Task: estimate the DFT (r2SCAN) result for ScZn11Ga (C2/m).
Answer: dNN(Zn–Zn) 2.52 Å, nearest-neighbour Zn–Ga distance 2.56 Å and nearest-neighbour Sc–Zn distance 3.06 Å

Task: estimate the r2SCAN+rVV10 result for C5H2Cl2N4 (P212121).
Answer: nearest-neighbour H–N distance 1.05 Å, nearest-neighbour C–H distance 1.08 Å, nearest-neighbour C–N distance 1.32 Å and nearest-neighbour C–Cl distance 1.72 Å

Task: estimate the DFT (r2SCAN) result for PbRhIO₆ (P312).
Answer: nearest-neighbour I–O distance 1.92 Å, nearest-neighbour Rh–O distance 2.03 Å and nearest-neighbour Pb–O distance 2.53 Å

Q: What does DFT (r2SCAN) give for Sc₆Fe (Pnma)?
A: The nearest-neighbour Sc–Fe distance is 2.46 Å.

Q: What does DFT (r2SCAN) give for CaLaPd₄Ge₂ (P6̄m2)?
A: The nearest-neighbour Pd–Ge distance is 2.59 Å, the nearest-neighbour Ca–Pd distance is 2.98 Å and the nearest-neighbour La–Pd distance is 3.07 Å.

Task: estimate the DFT (r2SCAN) result for Mg₂NbN₃ (Cmc2₁).
Answer: nearest-neighbour Nb–N distance 1.90 Å and nearest-neighbour Mg–N distance 2.08 Å

Q: What does DFT (r2SCAN) give for Ti₅Fe₄In (P4/mmm)?
A: The nearest-neighbour Ti–Fe distance is 2.55 Å and the nearest-neighbour Ti–In distance is 3.02 Å.

Q: What does DFT (r2SCAN) give for ordered Cu₂Br₀.₅Cl₂.₅ (Pmmn)?
A: The nearest-neighbour Cu–Cl distance is 2.23 Å and the nearest-neighbour Cu–Br distance is 2.40 Å.